{"compound": "monoclinic BaSbAs2", "space_group": "C2/m, monoclinic", "method": "r2SCAN+rVV10", "stiffness coefficient c46 [GPa]": 2.2}
{"compound": "monoclinic HfK2F6", "space_group": "C2/c, monoclinic", "method": "r²SCAN", "stiffness coefficient c11 [GPa]": 97.7, "stiffness coefficient c12 [GPa]": 27.1, "stiffness coefficient c13 [GPa]": 31.7, "stiffness coefficient c22 [GPa]": 70.1, "stiffness coefficient c23 [GPa]": 33.2, "stiffness coefficient c33 [GPa]": 94.6}